Q: What does LDA give for PbSe$_2$ [Fd$\bar{3}$m] (remark: doubtful: it includes the strain energy of another functional's geometry)?
A: The E$_f$ is 0.02 eV per atom.

Q: What does HSEsol give for MgCdSTe [P3m1] (+1% uniaxial strain along [0001], other dimensions held)?
A: The calculated energy band gap is 1.43 eV.